Calculated properties

According to transition-state theory on r2SCAN+rVV10, HfCl4 adsorbed on a full inhibitor layer of butylphosphonic acid (bound by BuPO3H2 + OH* → PC4H10O3* + H2O; 0.7 per nm²) on methylated amorphous SiO<sub>2</sub> with 2.8 Si-CH<sub>3</sub>/nm² and 1.4 OH/nm² (model of SiOCH) (in-plane cell area 1.45 nm², pressure of the gas 10 Pa) (remark: not checked against measurements; one patch of a glass that a learned potential made; the slab may have a lower form; with estimated vibrations) has a base-10 logarithm of the equilibrium fractional coverage of the intact adsorbate at 250 °C, without reactions of 0.0.